Computed values

Q: What does r2SCAN+rVV10 give for Ta(NMe2)5 adsorbed on hydroxylated monoclinic HfO2(-111), with 2.3 terminal OH and 2.3 bridging OH per nm² (coverage 0.76 per nm², intact) (remark: at best metastable, as a reacted form is lower in r2SCAN+rVV10)?
A: The q_ads (Bader, net) is 0.04 e and the adsorption-induced vacuum level shift is -0.37 eV.

Task: estimate the r2SCAN+rVV10 result for the etch step *ReCl3 + *Cl → ReCl4(g) (the Re is an adatom, and takes Cl from the terrace) on Re(0001) with 3.8 Cl per nm² on its terrace (1.05 nm² cell) (remark: not checked against measurements; the open-shell product is less sure; the path was followed in a higher electronic state).
Answer: reaction energy of the product desorption step 5.23 eV

Task: estimate the ωB97M-V/SMD//B3LYP-D4 result for the intermediate in the aqueous cleavage of the Si-O bond of Si(CH3)(OH)2-OSiH3 (a cluster model of a low-k organosilicate) by water (helped by F⁻) (3 further explicit waters, etchant at 1 mol/L, associative path; at this point: adduct).
Answer: Wiberg bond order (WBO) of the silicon–oxygen bond to the leaving group 0.58, intrinsic atomic orbital (IAO) charge on the Si center 1.78 e and IAO-derived partial atomic charge on the O being displaced -1.04 e

Task: estimate the hybrid DFT (HSE06) result for F incorporated on the O sublattice adjacent to a missing Si atom (F_O–v_Si) in α-quartz SiO2 (charge 0, spin 1/2, about C1 symmetry, nucleus: O with 1 O at 1.45 Å and 1 Si at 1.69 Å, 2.81 Å from the atom with the most spin).
Answer: Fermi contact hyperfine coupling a_iso of ¹⁷O -7.57 MHz, anisotropic ¹⁷O hyperfine coupling constant b (A∥ = a + 2b) -2.21 MHz, ¹⁷O quadrupole coupling constant -19.5 MHz, quadrupole asymmetry parameter 0.35, Voronoi atomic spin population ρ 0.012 electrons and s-orbital spin population in the atom's PAW sphere 0.001 electrons